Calculated properties

At the r²SCAN level, cubic Ba2ScSbO6 (space group Fm-3m) shows a density-of-states mass of the electrons of 1.22 mₑ, an electron mass in the lightest direction of 0.60 mₑ, an electron mass in the heaviest direction of 0.60 mₑ, an electrons' distance to the next band at their edge of 1.13 eV, a density-of-states mass of the holes of 6.75 mₑ and a hole mass in the lightest direction of 2.01 mₑ.
According to phonons alone in r²SCAN, at 300 K, PtTl2 (space group I4/mcm) has a mean free path of electrons at 300 K in r2SCAN of 5.1 nm.
According to r²SCAN, tetragonal Cs2PdH4 (cesium palladium hydride) (space group I4/mmm) has a density of 3.60 g/cm³, an energy above competing phases of -29 meV/atom and a cohesive energy of 2.46 eV/atom.
According to r²SCAN, rhombohedral Hg2SiF6 (space group R3m) has a density of 5.25 g/cm³, an energy above competing phases of 63 meV/atom and a cohesive energy of 3.66 eV/atom.
At the HSE level, Ba2PI (space group R-3m) shows a calculated band gap of 1.9 eV.
At the r²SCAN level, tetragonal Cu2ZnSiTe4 (space group I-4) shows a formation energy of -0.2 eV/atom.
At the GGA-PBEsol level, rhombohedral Ca-Pb-Sn compound CaPbSn (space group R3m) shows a mean linear thermal expansion at 300 K in the full quasi-harmonic approximation by PBEsol of 16.7 10⁻⁶/K, a share of the other modes' expansion at 300 K that stiffening modes cancel, by PBEsol of 0.0 % and an adiabatic warming under pressure at 300 K by PBEsol of 10.8 K/GPa.
According to DFT-LDA, cubic MgPtGe (magnesium platinum germanide) (space group F-43m) (compare: structure) has a volume in LDA of 17.76 Å³ per atom and a formation energy in LDA of -0.595 eV per atom.
According to r²SCAN, LuMgF5 (space group C2/c) has a density of 5.13 g/cm³, an energy above competing phases of 45 meV/atom and a cohesive energy of 5.60 eV/atom.
At the HSE06, on the structure from r²SCAN, of the electrons alone, at long wavelengths level, tetragonal TiWB2O8 (space group I-4) shows a birefringence in HSE06 of 0.068 and a refractive index in HSE06 of 2.445.
According to r²SCAN, tetragonal Cu2AuVSe4 (copper gold vanadium selenide) (space group P-42m) (remark: without LO-TO splitting) has a highest zone-center phonon of 331 cm-1.
At the r²SCAN level, BiPo (space group P-3m1) shows a width of the hyperbolic range of photon energy of 0.00 eV, a chroma C* of 2, a lightness L* of 91, a redness a* of -1, a yellowness b* of -1 and a share of sunlight that a flat surface absorbs of 29 %.